{"compound": "RuCo2CuAl4", "space_group": "I4/mmm", "method": "HSE03", "electronic density of states near the Fermi level (within about 0.2 eV) [states/eV per atom]": 0.192}
{"compound": "1T-SnS2", "system": "2D slab, 3 monolayers", "method": "PBEsol+D3(BJ)", "valence band maximum below the vacuum level [eV]": 6.7, "measured": "SnS2 (P-3m1): ionisation energy = 6.44 eV (single crystal, 300 K, slight surface contamination, possible band bending, XPS)"}
{"compound": "Pd2Au4In3", "system": "film with its surfaces parallel to the (001) planes, approximately 8 Å thick, indexed in the ordered unit cell, with Ga on the outermost In sites", "method": "BEEF-vdW", "calculated band gap E_g [eV]": 0.0}
{"compound": "ZrTiPt2Si2", "space_group": "Pmc21", "system": "Zn substituting for Pt (next to 2 Pt, 4 Si, 4 Ti and 2 Zr), 1 in 8", "method": "OFR2", "electronic density of states near the Fermi level (within about 0.4 eV) [states/eV per atom]": 0.444}
{"compound": "filled skutterudite ThFe4P12", "system": "neutral antisite P on the Fe sublattice (PFe), supercell size: 34 atoms", "method": "r2SCAN meta-GGA", "average nearest-neighbor outward relaxation at the defect site [Å]": 0.154, "maximum host-atom displacement [Å]": 0.159}
{"compound": "Ni2AuAgSn4 (010)", "space_group": "No. 12", "system": "4.1 Å thick film", "method": "r²SCAN+rVV10", "remark": "doubtful", "electronic density of states near the Fermi level (within about 0.2 eV) [states/eV per atom]": 0.517}
{"compound": "AlB2-type VB2 (10-11)", "system": "3.9 Å thick film", "method": "HSE06 hybrid DFT", "remark": "doubtful: it includes the strain energy of another functional's geometry", "surface energy γ [J/m²]": 2.6}
{"compound": "CrPd3Au", "space_group": "No. 15", "method": "MACE-MPA-0 (machine-learned potential)", "remark": "not the ground state", "lowest zone-center optical phonon frequency (negative if imaginary) [cm⁻¹]": 55.59}
{"compound": "In3AlP2As2", "space_group": "No. 156", "system": "neutral interstitial Al (Al_i), supercell size: 32 atoms", "method": "r2SCAN meta-GGA", "remark": "doubtful: the moment doesn't fit the electron count, so bands are partly filled on this k-mesh", "net spin magnetic moment per cell [μB]": 0.561, "maximum site-projected spin moment [μB]": 0.054}
{"compound": "Ag2HfCl6", "system": "2D slab", "method": "r²SCAN+rVV10", "valence band maximum below the vacuum level [eV]": 7.1}
{"compound": "Mg5Ni (110)", "space_group": "No. 123", "system": "4.4 Å thick film", "method": "r2SCAN meta-GGA", "electronic density of states near the Fermi level (within about 0.2 eV) [states/eV per atom]": 0.555}
{"compound": "pyrite PtN2", "system": "Ta-for-Pt substitution (TaPt), 1 in every 8 substituted", "method": "TASK", "net spin magnetic moment per cell [μB]": 1, "maximum site-projected spin moment [μB]": 0.668}
{"compound": "SrNiH6", "space_group": "No. 166", "system": "neutral Sr-site vacancy (VSr), supercell size: 32 atoms, reference: pure elements", "method": "HSE06 hybrid DFT", "remark": "doubtful: it includes the strain energy of another functional's geometry", "defect formation enthalpy ΔH_f [eV]": 9.0}
{"compound": "In3GaPSb3", "space_group": "Cm", "system": "(010) surface, 4.4 Å film", "method": "HSE06 hybrid DFT", "valence band maximum below the vacuum level [eV]": 5.3}
{"compound": "AlB3N4", "space_group": "No. 160", "method": "WC", "remark": "doubtful: it includes the strain energy of another functional's geometry", "formation energy from the elements [eV per atom]": -1.3}
{"compound": "MnCr2TeO8 (100)", "space_group": "No. 65", "system": "9.5 Å thick film", "method": "MS0", "remark": "not the ground state", "electronic density of states near the Fermi level (within about 0.2 eV) [states/eV per atom]": 0.152, "spin polarization around the Fermi energy [%]": 98.76, "maximum site-projected spin moment [μB]": 2.781}